Calculated properties

When gas-phase ligand exchange between ReF6 and Si2H6 to form ReHF5 and SiH3SiH2F is calculated with ωB97X-D3(BJ), the length of the reacting Re–F bond in the first reactant is 1.82 angstrom, the Re-F Mayer BO (reacting bond, reactant 1) is 1.07, the q_Hirshfeld(Re) in the first reactant is 0.92 e, the length of the reacting Si–H bond in the second reactant is 1.49 angstrom, the Si–H Mayer bond order in the second reactant (reacting bond) is 0.95 and the Si Hirshfeld charge (reaction site, second reactant) is 0.2 e.
We ran ωB97X-D3(BJ) on gaseous ReF⁺ (sextet, cation of: rhenium monofluoride) and found that its R_Re–F is 1.818 angstrom.
We ran ωB97X-D3(BJ) on gaseous ReF2⁻ (quintet, anion of: rhenium difluoride) and found that its central atom–ligand distance d(Re–F) is 1.970 angstrom and its F-Re-F bond angle is 180 degrees.
We ran ωB97X-D3(BJ) on the gas-phase ligand-exchange TS for ReF6 + Si2H6 → ReHF5 + SiH3SiH2F (doublet reaction channel) and found that its Re-F distance (breaking bond) is 2.00 angstrom, its breaking-bond Re-F MBO is 0.63, its Si-H distance (breaking bond) is 1.62 angstrom, its breaking-bond Si-H MBO is 0.44, its forming Re–H bond length is 1.77 angstrom and its Mayer bond order of the forming Re-H bond is 0.49.
When the reactant complex of the gas-phase abstraction ReF6 + H → ReF5 + HF (triplet) is calculated with ωB97X-D3(BJ), the Re–F distance (bond broken in the reaction) is 1.82 angstrom, the Mayer bond order of the Re–F bond broken in the reaction is 1.07, the H-F internuclear distance for the bond formed in going from reactants to products is 3.86 angstrom and the H-F MBO (bond formed on reaction) is 0.00.